Calculated properties

With r2SCAN+rVV10, we obtain for a free-standing (011) film of 5 cation layers cut from polar orthorhombic (Pmn21) HfO2 (indexed on a 3.4 × 5.1 × 3.8 Å cell, with 1 × (OH⁻ added on the positive face and H⁺ added on the negative face) per 43 Å² cell, faces named by its polarization as cut) (remark: not checked against measurements; the film left that phase as it relaxed, and what it became depends on the search) a surface excess stress per side of the slab, parallel to the 6.81 Å cell axis (negative if compressive) of 1.28 N/m, a surface excess stress per side of the slab, at right angles to the 6.81 Å cell axis (negative if compressive) of 1.53 N/m and a magnitude of the excess shear stress per face along the 6.81 Å cell edge of 0.72 N/m.